Computed values

[DFT (r2SCAN)] Ta2Mn5AlB2 [P4/mbm]: Bader partial charge averaged over Ta sites = 1.12 e, Bader partial charge averaged over Mn sites = -0.20 e, Bader partial charge averaged over Al sites = 0.99 e, Bader partial charge averaged over B sites = -1.12 e
[DFT (r2SCAN)] Ca3Au5 [P-62m]: Bader partial charge averaged over Ca sites = 1.44 e, Bader partial charge averaged over Au sites = -0.87 e
[DFT (r2SCAN)] ScRu6Ga5 [Immm]: Bader partial charge averaged over Sc sites = 1.53 e, Bader partial charge averaged over Ru sites = -0.61 e, Bader partial charge averaged over Ga sites = 0.43 e
[DFT (r2SCAN)] Y2BeAlBO7 [P2_1]: Bader partial charge averaged over Y sites = 2.28 e, Bader partial charge averaged over Be sites = 1.75 e, Bader partial charge averaged over Al sites = 2.57 e, Bader partial charge averaged over B sites = 2.43 e, Bader partial charge averaged over O sites = -1.62 e
[DFT (r2SCAN)] Mg3(BO3)2 [R-3c]: Bader partial charge averaged over Mg sites = 1.78 e, Bader partial charge averaged over B sites = 2.41 e, Bader partial charge averaged over O sites = -1.69 e
[DFT (r2SCAN)] Ni3Co3S8 [R-3m]: Bader partial charge averaged over Ni sites = 0.76 e, Bader partial charge averaged over Co sites = 0.81 e, Bader partial charge averaged over S sites = -0.59 e
[DFT (r2SCAN)] NbO2 [P2_1/c]: Bader partial charge averaged over Nb sites = 2.46 e, Bader partial charge averaged over O sites = -1.23 e
[DFT (r2SCAN)] V2PtN [P6_3/mmc]: Bader partial charge averaged over V sites = 1.39 e, Bader partial charge averaged over Pt sites = -1.03 e, Bader partial charge averaged over N sites = -1.75 e
[r²SCAN+rVV10] Cs2CdO2 [C2/m]: Bader partial charge averaged over Cs sites = 0.79 e, Bader partial charge averaged over Cd sites = 0.94 e, Bader partial charge averaged over O sites = -1.26 e
[DFT (r2SCAN)] WCrIr6 [P-6m2]: Bader partial charge averaged over W sites = 1.34 e, Bader partial charge averaged over Cr sites = 1.14 e, Bader partial charge averaged over Ir sites = -0.41 e
[DFT (r2SCAN)] MgSnP14 [Pnma]: Bader partial charge averaged over Mg sites = 1.62 e, Bader partial charge averaged over Sn sites = 0.80 e, Bader partial charge averaged over P sites = -0.17 e
[DFT (r2SCAN)] Hf3Pt4Zn2 [C2/m]: Bader partial charge averaged over Hf sites = 1.87 e, Bader partial charge averaged over Pt sites = -1.47 e, Bader partial charge averaged over Zn sites = 0.13 e
[r²SCAN+rVV10] InGa3Te4 [P6_3mc]: Bader partial charge averaged over In sites = 0.59 e, Bader partial charge averaged over Ga sites = 0.48 e, Bader partial charge averaged over Te sites = -0.51 e
[r²SCAN+rVV10] LiTlBaBr4 [P2_1/m]: Bader partial charge averaged over Li sites = 0.88 e, Bader partial charge averaged over Tl sites = 0.72 e, Bader partial charge averaged over Ba sites = 1.56 e, Bader partial charge averaged over Br sites = -0.79 e
[DFT (r2SCAN)] LaVGe3 [P6_3/mmc]: Bader partial charge averaged over La sites = 1.52 e, Bader partial charge averaged over V sites = 0.88 e, Bader partial charge averaged over Ge sites = -0.80 e
[DFT (r2SCAN)] La2AgAl6Si4 [R-3m]: Bader partial charge averaged over La sites = 1.44 e, Bader partial charge averaged over Ag sites = -3.15 e, Bader partial charge averaged over Al sites = 1.68 e, Bader partial charge averaged over Si sites = -2.46 e
[r²SCAN+U+rVV10] NiCo2O6 [Cmce]: Bader partial charge averaged over Ni sites = 1.55 e, Bader partial charge averaged over Co sites = 1.68 e, Bader partial charge averaged over O sites = -0.82 e
[r²SCAN+U+rVV10] Rb2Mo2O5(C2O4)2·2H2O [P21/c]: Bader partial charge averaged over Rb sites = 0.91 e, Bader partial charge averaged over Mo sites = 2.83 e, Bader partial charge averaged over H sites = 0.65 e, Bader partial charge averaged over C sites = 1.74 e, Bader partial charge averaged over O sites = -1.14 e
[DFT (r2SCAN)] PrCuCd [P-62m]: Bader partial charge averaged over Pr sites = 1.36 e, Bader partial charge averaged over Cu sites = -0.87 e, Bader partial charge averaged over Cd sites = -0.49 e
[r²SCAN+rVV10] Sr3Sn2Bi4 [C2/c]: Bader partial charge averaged over Sr sites = 1.40 e, Bader partial charge averaged over Sn sites = -0.22 e, Bader partial charge averaged over Bi sites = -0.94 e
[DFT (r2SCAN)] Ti3VN [Pm-3m]: Bader partial charge averaged over Ti sites = 0.99 e, Bader partial charge averaged over V sites = -0.93 e, Bader partial charge averaged over N sites = -2.05 e
[DFT (r2SCAN)] Sr2NiCu3Si2 [P3m1]: Bader partial charge averaged over Sr sites = 1.35 e, Bader partial charge averaged over Ni sites = -0.62 e, Bader partial charge averaged over Cu sites = -0.42 e, Bader partial charge averaged over Si sites = -0.40 e
[r²SCAN+U] Li3Mn4PaO12 [Im-3]: Bader partial charge averaged over Li sites = 0.91 e, Bader partial charge averaged over Mn sites = 2.02 e, Bader partial charge averaged over Pa sites = 2.94 e, Bader partial charge averaged over O sites = -1.15 e
[DFT (r2SCAN)] Ti4Ta2C3P3 [C2/c]: Bader partial charge averaged over Ti sites = 1.62 e, Bader partial charge averaged over Ta sites = 1.75 e, Bader partial charge averaged over C sites = -1.98 e, Bader partial charge averaged over P sites = -1.35 e